DFT results

Crystal; Space group; Method; Result
Ag3HF2; P-3m1; PBEsol; volume 12 Å³ per atom
Ti3S4Te2; P3m1; HSE06+D3(BJ); computed band gap 0.0 eV